DFT results

gallium arsenide GaAs (space group F-43m), ordered B-for-Ga substitution (1 per 8 Ga sites), electrically neutral F-43m cell of Ga7BAs8, tensile test along [111], fully relaxed apart from the imposed strain by r²SCAN => separation of the boron–arsenic neighbours most extended by the load at 0% applied tensile strain 2.214 Å, separation of the boron–arsenic neighbours most extended by the load at 1% applied tensile strain 2.234 Å, separation of the boron–arsenic neighbours most extended by the load at 2.5% applied tensile strain 2.269 Å, separation of the boron–arsenic neighbours most extended by the load at 5% applied tensile strain 2.343 Å, separation of the boron–arsenic neighbours most extended by the load at 7.5% applied tensile strain 2.448 Å, separation of the boron–arsenic neighbours most extended by the load at 8.8% applied tensile strain 2.617 Å
cubic BAs (space group F-43m), fully relaxed (111)[-1-12] shear deformation by r²SCAN => B-As bond length (most elongated bond of this type) under a shear strain of 0% 2.072 Å, B-As bond length (most elongated bond of this type) under a shear strain of 1.4% 2.073 Å, B-As bond length (most elongated bond of this type) under a shear strain of 3.5% 2.074 Å, B-As bond length (most elongated bond of this type) under a shear strain of 7% 2.080 Å, B-As bond length (most elongated bond of this type) under a shear strain of 10.5% 2.089 Å, B-As bond length (most elongated bond of this type) under a shear strain of 14% 2.103 Å